DFT results

With HSE06-D3(BJ)//r2SCAN+rVV10, we obtain for the reaction O-H* + O-Pd(hfac)* → (O)2Pd* + Hhfac (later ligand exchange; following O-H* + Pd(hfac)2 → O-Pd(hfac)* + Hhfac; the grafted Pd is bonded to one O and one OH of the surface) on a-SiO2 (4.1 OH/nm²) (simulation cell of area 1.45 nm²) (remark: r2SCAN+rVV10 missed its lab check on barriers; may be largely strain; one patch of a glass that a learned potential made; the path ends above the lowest product, and the step's own rise may be far lower) a largest energy rise from any state to any later state along the reaction coordinate, including product desorption of 3.34 eV.
Calculations on O occupying a subsurface interstitial site under the tetragonal MoSi2(110) surface with mixed Mo/Si termination (O areal density 1.9 nm⁻², energetically preferred site between 2.15 and 4.3 Å deep) with rev-vdW-DF2 (remark: this method missed its lab check on pure metals) yield an energy change on absorbing O from H2O(g) and releasing H2(g) (negative if energetically favourable) of 2.74 eV and a ΔE vs. O(ads) of 3.78 eV.